{"compound": "LaRh2ZnSi", "space_group": "P4/nmm", "system": "(101) surface, ending in RhZn over Si and, on the other side, ending in 2 La over RhZn", "method": "DFT-r2SCAN", "mean surface excess energy per unit area [J/m2]": 1.56, "isotropic part of the mean tensile surface stress [N/m]": 1.0}
{"compound": "HfMn2 (0001)", "space_group": "P63/mmc", "system": "Hf-terminated, with Mn beneath", "method": "DFT-r2SCAN", "work function Φ [eV]": 3.94}
{"compound": "CaAl2Si2-type BaCd2As2", "space_group": "P-3m1", "system": "Er on Cd's site", "method": "r²SCAN+rVV10 with HSE06 band edges", "remark": "4f levels left out", "(+1/0) defect level above the top of the valence band [eV]": 0.98, "(+1/0) defect level below the bottom of the conduction band [eV]": 0.01}
{"compound": "ZnRhF5", "space_group": "C2/c", "system": "substitutional Li on the Zn site (LiZn)", "method": "r²SCAN with HSE06 band edges", "remark": "further charges may be stable", "zero-phonon transition energy for electron capture by the q = 0 defect [eV]": 1.85, "reorganization energy for electron capture by the q = 0 defect [eV]": 0.88, "average vibrational quantum for electron capture by a centre of charge 0 [meV]": 64, "S (Huang–Rhys, lower bound) for e⁻ capture at q = 0": 13.9, "classical energy barrier to non-radiative electron capture by the defect in charge state 0 [eV]": 0.26, "free-to-bound emission peak (radiative electron capture, initial q = 0) [eV]": 0.97}
{"compound": "Y0.25Gd0.75TiO3", "space_group": "Pnma", "system": "random alloy", "method": "r²SCAN+U", "alloy formation energy relative to the end members [meV per atom]": 0.5, "regular-solution interaction parameter [eV per shared site]": 0.012, "net spin magnetic moment per atom [μB per atom]": 0.85, "theoretical density [g cm⁻³]": 6.64, "(V − V_Vegard)/V_Vegard [%]": 0.0}
{"compound": "PtGeSe", "space_group": "Pca21", "system": "H interstitial (H_i), Δμ at the growth limit of lowest defect ΔHf", "method": "r²SCAN with HSE06 band edges", "E_form (EF at midgap) [eV]": 1.50}
{"compound": "ScHf4N5", "space_group": "I4/m", "system": "Pd as a dilute alloying solute", "method": "DFT-r2SCAN", "remark": "it replaces Hf", "solution energy E_sol at solute saturation [eV]": 2.27, "misfit volume ΔV [Å³ per solute atom]": 3.9}
{"compound": "KSmS2 (10-11)", "space_group": "R-3m", "system": "terminated by half a layer of K, with S beneath", "method": "r²SCAN+rVV10", "surface energy per unit area [J/m2]": 0.77}
{"compound": "CsNaTe", "space_group": "P4/nmm", "system": "substitutional Mg on the Na site (MgNa), Δμ at the growth limit of lowest defect ΔHf", "method": "r²SCAN+rVV10 with HSE06 band edges", "remark": "further charges may be stable", "defect formation energy of the +1 charge state for EF at the valence band edge [eV]": -1.72, "defect formation energy of the -1 charge state for EF at the valence band edge [eV]": 4.58}
{"compound": "beta-calcium pentafluoroaluminate (011)", "system": "F-terminated, with 2 F and Al beneath", "method": "DFT-r2SCAN", "outward relaxation of surface F atoms relative to the slab center [Å]": -0.33}
{"compound": "ZnSc2O4 (100)", "space_group": "Fd-3m", "system": "terminated by half a layer of Zn, with Sc2O4 beneath", "method": "DFT-r2SCAN", "position of filled surface states above the valence band edge [eV]": 0.21, "isotropic part of the surface stress tensor (positive for tension) [N/m]": -0.9}
{"compound": "Li8N2Te", "space_group": "I41md", "system": "substitutional F on the Te site (FTe)", "method": "r²SCAN with HSE06 band edges", "(+1/0) defect level above the top of the valence band [eV]": 1.71, "(+1/0) defect level below the bottom of the conduction band [eV]": 1.67, "(0/−1) defect level above the top of the valence band [eV]": 2.37, "(0/−1) defect level below the bottom of the conduction band [eV]": 1.02}
{"compound": "delta′-SrSiO3", "space_group": "P21/c", "system": "P on Si's site, site 4e at 0.45 0.65 0.12", "method": "r²SCAN with HSE06 band edges", "(+1/−1) defect level above the top of the valence band [eV]": 4.76, "(+1/−1) defect level below the bottom of the conduction band [eV]": 1.75}
{"compound": "2H-CuScO2", "space_group": "P63/mmc", "system": "Co on Sc's site, in the growth that favours it most", "method": "r²SCAN with HSE06 band edges", "E_form (EF at midgap) [eV]": 0.22}
{"compound": "BaMg2FeH8", "space_group": "P-3m1", "system": "(0001) surface, ending in H over Ba, from the bulk band edges", "method": "DFT-HSE06", "VBM depth below vacuum [eV]": 5.16}
{"compound": "Ca2RhAl3 (10-11)", "space_group": "P63/mmc", "system": "Al-terminated, with Rh beneath and, on the other side, Ca-terminated, with Ca and 2 Al beneath", "method": "DFT-r2SCAN", "mean surface excess energy per unit area [J/m2]": 1.19, "isotropic part of the mean tensile surface stress [N/m]": 1.2}
{"compound": "tantalum(III) nitride (TaN)", "space_group": "P-62m", "system": "Ru as a dilute alloying solute", "method": "DFT-r2SCAN", "remark": "it replaces Ta; with a chemical potential of -1.69 eV for the replaced atom", "enthalpy of solution from the pure element [eV]": 2.20}
{"compound": "zirconium(IV) oxide (ZrO2)", "system": "H_i diffusion, tetragonal, q=-1", "method": "CCSD(T) embedded in RPA+", "remark": "this method missed its lab check", "migration barrier in all three dimensions [eV]": 1.23}
{"compound": "CdSc2Se4", "space_group": "Fd-3m", "system": "substitutional Mg on the Sc site (MgSc)", "method": "DFT-HSE06", "(0/−1) defect level above the top of the valence band [eV]": 0.04, "(0/−1) defect level below the bottom of the conduction band [eV]": 1.31}
{"compound": "tricalcium tungstate (Ca3WO6)", "space_group": "R-3", "system": "(01-12)-oriented surface, CaO2-terminated, with Ca beneath, from the bulk band edges", "method": "DFT-HSE06", "E_vac − E_CBM [eV]": 0.78}
{"compound": "SrZn(CO3)2 (0001)", "space_group": "R-3", "system": "terminated by half a layer of Zn, with CO3 beneath", "method": "DFT-r2SCAN", "outward relaxation of surface Zn atoms relative to the slab center [Å]": -0.31}
{"compound": "wurtsalt ZnZrN2", "space_group": "P3m1", "system": "(11-20) surface, ending in ZnZrN2 over ZnZrN2, from the bulk band edges", "method": "DFT-HSE06", "E_vac − E_CBM [eV]": 1.40}
{"compound": "YBiO3", "space_group": "R3c", "system": "substitutional Fe on the Y site (FeY)", "method": "r²SCAN with HSE06 band edges", "remark": "further charges may be stable", "free-to-bound emission linewidth at 300 K (hole capture in charge state -1) [eV]": 0.70}
{"compound": "Ca4S3", "space_group": "R-3m", "method": "r²SCAN+rVV10", "exfoliation energy normalised by in-plane area [meV/Å²]": 99.1, "exfoliation energy per atom [meV per atom]": 195, "monolayer density of states at the Fermi level [per eV per atom]": 0.49, "monolayer work function [eV]": 3.90, "layer thickness z_max − z_min from atomic coordinates [Å]": 9.93}
{"compound": "AuCrS2", "space_group": "R-3m", "system": "(10-11) surface, ending in half a plane of Cr over S", "method": "DFT-r2SCAN", "onset of empty surface states below the bulk CB edge [eV]": 0.71, "isotropic part of the surface stress tensor (positive for tension) [N/m]": -0.1}
{"compound": "ZrCuGe (210)", "space_group": "Pnma", "system": "Ge-terminated, with Zr beneath", "method": "DFT-r2SCAN", "work function Φ [eV]": 4.24}
{"compound": "Cu", "space_group": "Fm-3m", "system": "Cu migration by the interstitial mechanism, path: the easiest", "method": "r²SCAN on a learned potential's paths", "diffusion barrier [eV]": 0.12}
{"compound": "SrScTbS4", "space_group": "Pnma", "system": "randomly mixed alloy", "method": "DFT-r2SCAN", "V/N [Å^3/atom]": 23.2}
{"compound": "Sr2MgSb2", "space_group": "Cmc21", "system": "interstitial H", "method": "r²SCAN+rVV10 with HSE06 band edges", "(+1/−1) defect level above the top of the valence band [eV]": 0.56, "(+1/−1) defect level below the bottom of the conduction band [eV]": 0.80}
{"compound": "MoNi3", "space_group": "Pmmn", "system": "(010) surface, ending in half a plane of Ni over MoNi", "method": "DFT-r2SCAN", "work function Φ [eV]": 4.68}
{"compound": "cubic gallium monoarsenide", "system": "complex of substitutional Sn on the Ga site and a missing As atom (SnGa–VAs)", "method": "DFT-r2SCAN", "remark": "Sn_Ga–v_As can rearrange into a lower defect", "metastable (+2/+1) defect level above the top of the valence band [eV]": 0.49, "metastable (+1/0) defect level above the top of the valence band [eV]": 0.33}
{"compound": "Mg2Al2Se5", "space_group": "P-3m1", "system": "missing Mg atom (VMg)", "method": "r²SCAN+rVV10 with HSE06 band edges", "(−1/−2) defect level above the top of the valence band [eV]": 1.10, "(−1/−2) defect level below the bottom of the conduction band [eV]": 1.03}